r²SCAN+rVV10 gives VNi (#141) a total magnetic moment per atom of 0.77 μ_B/atom.